DFT results

compound, space group, theory, theoretical band gap [eV]
monoclinic GeHfSiN4, "Pm, monoclinic", HSE06, 3.3